Calculations on RbTlAu$_{2}$I$_{4}$ (space group I222) with r2SCAN yield an atomic volume of 41 Å^3/atom.
Calculations on CaSc$_{2}$In$_{3}$ (space group P4/mmm) with PBEsol yield a c$_{33}$ of 67.60 GPa, a c$_{44}$ of 52.72 GPa and a polycrystalline Poisson's ratio ν (Hill average) of 0.324.